DFT results

Compound & Space group & System & Theory & Remark & Result \\
\hline
orthorhombic Cs$_2$PdSb$_2$(0 1 0) & Cmcm & 15.1 Å thick film & DFT-r2SCAN & - & surface energy 0.2 J/m² \\
A15 Cr$_3$Pt & - & $\mathrm{Sn_{Pt}}$ defect, 25% Sn doping & DFT-HSE06 & - & density of states within about 0.4 eV of the Fermi level 0.749 states/eV per atom \\
orthorhombic NbFeGe(0 1 0) & Pnma & 7.6 Å thick film & DFT-HSE06 & - & theoretical band gap 0.0 eV \\
tetragonal AgHg$_2$AlS$_4$ & I$\bar{4}$2m & $\mathrm{Pb_{Ag}}$ defect, 1 of 5 replaced & BLYP & - & substitution energy 0.2 eV \\
trigonal Mn$_2$Ga$_2$Ge(10$\bar{1}$0) & P$\bar{3}$m1 & 10.6 Å thick film & PET-OMat-S (machine-learned potential) & - & surface energy 1.3 J/m² \\
tetragonal LaVO$_4$ & I4$_1$/amd & $\mathrm{Cu_{V}}$ defect, 1 of 6 replaced & mBEEF & doubtful: it includes the strain energy of another functional's geometry & substitution energy 11.5 eV \\
Ru5Ni2Pt & Cm & - & MACE-MPA-0 (machine-learned potential) & - & transverse speed of sound in a polycrystal 3.288 km/s; elastic Debye temperature 459.1 K \\
monoclinic Hf$_2$ZnSi(1 0 0) & P2$_1$/m & 9.9 Å thick film & DFT-r2SCAN & - & work function 4.4 eV \\